[r²SCAN] Fe2Al (P-3m1): largest atomic magnetic moment = 2.55 μB, saturation magnetisation μ_0M_s = 1.51 T, absolute spin polarisation at the Fermi level = 16 %, E(lowest non-FM order) − E(FM) = 111 meV per magnetic atom
[r2SCAN+U] Sr2CoMoO6 (C2/m): largest atomic magnetic moment = 2.61 μB, saturation magnetisation μ_0M_s = 0.00 T, E(lowest non-FM order) − E(FM) = -12 meV per magnetic atom